Formula	Symmetry	System	Theory	Remark	Result
triclinic WRu2	P-1, #2	-	r²SCAN+SOC	-	cell volume per atom 14.5 A^3/atom
orthorhombic Ba2Zn4Al2SiGe	Amm2, #38	-	PBEsol	-	lowest zone-center optical phonon frequency (negative if imaginary) 53.37 1/cm
tetragonal NbAlC	P4/nmm, #129	-	RPA@r²SCAN	-	ΔHf -0.29 eV/atom
tetragonal Ba2MgF6	I4/mmm, #139	-	PET-MAD-S 1.6+D3(BJ) (machine-learned potential)	-	cell volume per atom 14.6 A^3/atom
tetragonal Cu2ZnSnS4	I-4, #82	[001] axis strained uniaxially by -3%	HSE06	-	calculated Eg 1.27 eV
tetragonal Mg2PbGeAs4	I-4, #82	-	PBEsol	doubtful: the gap is so narrow that the bands may be inverted	reciprocal of the direction-averaged inverse hole effective mass 0.087 m_0
orthorhombic MoP2	Cmc21, #36	[100] axis strained uniaxially by -0.5%	HSE06	-	density of states within about 0.2 eV of the Fermi energy 0.111 states/eV per atom
monoclinic RbK3Zn2As2H2	Pm, #6	-3.6% [001] uniaxial strain, lateral dimensions fixed	GW (G0W0@PBEsol)	-	calculated lowest direct band-gap energy E_dir 2.771 eV
EuLa2Ga3	P4/mmm	-	PBEsol	-	B0 52 GPa
tetragonal Ta4CoSi	I422, #97	-	SG4	-	cell volume per atom 15.5 A^3/atom
tetragonal Al4P2AsSb	I-4, #82	-	GFN1-xTB (tight binding)	-	lowest zone-center optical phonon frequency (negative if imaginary) 60.47 1/cm
tetragonal Mg2PtSi2	P4/mbm, #127	-	r²SCAN+SOC	-	ΔHf -0.50 eV/atom
monoclinic La2YFe3Si6	C2/m, #12	-	HSE06	-	density of states within about 0.4 eV of the Fermi energy 0.546 states/eV per atom
trigonal TiTa2V3N6	P3m1, #156	lattice parameters set to TiTa2Nb3N6 values	PBEsol	-	net magnetic moment μ 0.06 Bohr magnetons per atom
trigonal RuCu2Ag	P3m1, #156	-	r²SCAN	-	cell volume per atom 13.6 A^3/atom
ZrPdSn	F-43m	-1% biaxial strain in the (111) plane	PBEsol	-	E(ε) − E(0) 3.436 meV per atom; average in-plane stress (tensile positive) -2.524 GPa